When the gas-phase dissociative ionization e⁻ + InMe2(NHMe) → InMe(NHMe) + CH3⁺ + 2 e⁻ is calculated with CCSD(T)//ωB97X-D3(BJ) (remark: not checked against measurements), the thermochemical threshold energy at 0 K is 12.54 eV.
We ran transition-state theory on optB88-vdW//r2SCAN+rVV10 on tetrakis(dimethylamido)hafnium adsorbed on a full inhibitor layer of 3-hexyne (bound by hexyne → C6H9* + ½ H2; 3.0 per nm²) on clean Pt(111) surface (1.67 nm² supercell) (remark: not checked against measurements; with estimated vibrations) and found that its Arrhenius activation energy of molecular desorption (250 °C) is 0.84 eV, its log10 of the rate constant of molecular desorption in s⁻¹ (150 °C) is 9.0, its log10 of the rate constant of molecular desorption in s⁻¹ (250 °C) is 11.0 and its log10 of the rate constant of molecular desorption in s⁻¹ (350 °C) is 12.3.
We ran ωB97M-V//ωB97X-D3(BJ) on gas-phase fragmentation of the HfCl4(C2H4)⁻ anion to HfCl3(C2H4)⁻ and atomic chlorine (remark: not checked against measurements) and found that its dissociation energy at 0 K is 3.69 eV.
When RuO4 adsorbed on a full inhibitor layer of trimethoxy(propyl)silane (bound by Si(nPr)(OMe)3 → SiC5H13O2* + CH3O*; 1.7 per nm²) on clean TiN (100) facet (1.78 nm² supercell) is calculated with transition-state theory on rev-vdW-DF2//r2SCAN+rVV10 (remark: not checked against measurements; with estimated vibrations), the Arrhenius activation energy of molecular desorption (250 °C) is 3.02 eV, the log10 of the rate constant of molecular desorption in s⁻¹ (150 °C) is -18.1, the log10 of the rate constant of molecular desorption in s⁻¹ (250 °C) is -11.3 and the log10 of the rate constant of molecular desorption in s⁻¹ (350 °C) is -6.6.
We ran ωB97X-D3(BJ) on gaseous AlMe(NMe3) (name: methyl(trimethylamine)aluminium) and found that its Al-C distance (center to ligand) is 2.015 Å, its Al-N distance is 2.244 Å and its C-Al-N angle is 93 degrees.
When an O atom (bonded to 1 Ga and 3 Zn; 3.93 Å from the defect) at interstitial H (charge -1; as H on metal; nearest metals Zn at 1.7 Å, In at 1.9 Å, Zn at 2.3 Å, Zn at 2.9 Å and Ga at 3.1 Å) in amorphous In-Ga-Zn oxide (In:Ga:Zn = 1:1:2) is calculated with LAK on r2SCAN geometries (remark: such values missed their lab check; a learned potential made the glass; usually not the lowest form at this charge; includes a lasting rearrangement of the glass; the sign means little, as η is near 1), the quadrupole coupling C_Q of ¹⁷O is 2.28 MHz.
We ran HSE06 on r2SCAN geometries on an In atom (neighbours O at 2.00, 2.01, 2.11, 2.35 and 2.58 Å; nearest metal In at 3.36 Å; 4.61 Å from the defect) at an O vacancy (charge +1; the missing O was bonded to 3 Ga; nearest metals Ga at 1.9 Å, Ga at 1.9 Å, Ga at 2.2 Å, Ga at 2.9 Å and Zn at 3.4 Å) in melt-quenched amorphous InGaZnO4 (quench rate 3 K/ps) (remark: not checked against measurements; a learned potential made the glass; this method's Ga and In couplings were 30 to 70% too small in two measured radicals; the isotropic part lacks core polarization; this form is never the stable one in HSE06) and found that its isotropic ¹¹⁵In hyperfine coupling is -22.1 MHz, its principal ¹¹⁵In hyperfine value (smallest in size) is -21.3 MHz, its principal ¹¹⁵In hyperfine value (middle in size) is -22.3 MHz and its principal ¹¹⁵In hyperfine value (largest in size) is -22.8 MHz.
When a full inhibitor layer of N,N-dimethylaniline (bound by PhNMe2 → C8H10N* + ½ H2) on bare Ru(0001) (1.57 nm² cell, 1.9 molecules per nm²) is calculated with r2SCAN+rVV10, the diameter of the widest opening once the most weakly held molecule is removed is 6.9 Å, the fraction of the surface covered by the molecules' van der Waals spheres is 0.90, the diameter of the widest opening is 1.9 Å and the mean height of the molecules' top atoms above the surface is 4.2 Å.